First-principles data

According to r²SCAN, TiP-type HfAs has a phonon-limited resistivity at 300 K along the best direction in r2SCAN of 31.91 μΩ cm, a ratio of the highest to the lowest resistivity by direction in r2SCAN of 1.71, a phonon-limited resistivity at 77 K by Ziman's formula in r2SCAN of 6.63 μΩ cm, a rise of the phonon-limited resistivity with temperature at 300 K in r2SCAN of 0.355 % per K, a Drude lifetime of the electrons at 300 K in r2SCAN of 13.9 fs and a plasma energy in r2SCAN of 3.08 eV.
According to r²SCAN, Sc3ZnAl7Ge (I4/mmm) has a phonon-limited resistivity at 300 K along the best direction in r2SCAN of 14.34 μΩ cm.
According to r²SCAN, hexagonal Hf2B2C (P6_3/mmc) has a phonon-limited resistivity at 300 K along the best direction in r2SCAN of 7.26 μΩ cm, a ratio of the highest to the lowest resistivity by direction in r2SCAN of 1.46, a phonon-limited resistivity at 77 K by Ziman's formula in r2SCAN of 0.76 μΩ cm, a rise of the phonon-limited resistivity with temperature at 300 K of 0.498 % per K, a Drude lifetime of the electrons at 300 K in r2SCAN of 34.3 fs and a plasma energy in r2SCAN of 3.94 eV.
According to r²SCAN, trigonal LiSrCu2Sb2 (P-3m1) has a phonon-limited resistivity at 300 K along the best direction in r2SCAN of 22.33 μΩ cm, a ratio of the highest to the lowest resistivity by direction in r2SCAN of 1.94, a phonon-limited resistivity at 77 K by Ziman's formula in r2SCAN of 5.17 μΩ cm, a rise of the phonon-limited resistivity with temperature at 300 K in r2SCAN of 0.350 % per K, a Drude lifetime of the electrons at 300 K in r2SCAN of 14.7 fs and a plasma energy in r2SCAN of 3.54 eV.